Simulation summary

According to r2SCAN+rVV10, Sc2SnS4 [P2/m] has a calculated direct gap Eg^dir of 0.89 eV. At the HSE06 level, O7Si2Sr3 [I4/mmm, No. 139] shows a calculated direct gap Eg^dir of 6.21 eV.